{"compound": "tetragonal InAlP₂", "space_group": "P-4m2, No. 115", "system": "Mo-for-In substitution", "method": "DFT-HSE06", "closest molybdenum–phosphorus distance, charge state +1 [angstrom]": 2.39, "Mo off-site displacement, q = +1 [angstrom]": 0.02, "closest molybdenum–phosphorus distance, charge state 0 [angstrom]": 2.43, "Mo off-site displacement, q = 0 [angstrom]": 0.03, "closest molybdenum–phosphorus distance, charge state -1 [angstrom]": 2.36, "Mo off-site displacement, q = -1 [angstrom]": 0.01}